According to r2SCAN meta-GGA, PtBa (space group #63) has an ε′(633 nm) of 5.8 and an absorptive part ε2 of the complex permittivity for 633 nm light of 13.

At the r2SCAN+U level, FeNa2Cl2F4 (space group #12) shows an electron DOS mass mde of 20 m₀, a 300 K effective density of conduction-band states NC of 2.3e+21 cm^-3, a splitting between the lowest CB and the next like-spin CB of 1.40 eV, a hole eff. mass of 8.2 m₀, a mh* (DOS) of 12 m₀ and an effective density of states for holes at room temperature of 1e+21 cm^-3.